| formula | symmetry | functional | calculated density [g/cm3] | energy above the lowest-energy combination of other phases [meV atom⁻¹] | atomisation energy per atom [eV/atom] |
|---|---|---|---|---|---|
| zinc nickel fluoride (ZnNiF6) | R-3, No. 148 | r²SCAN | 4.47 | -99 | 3.48 |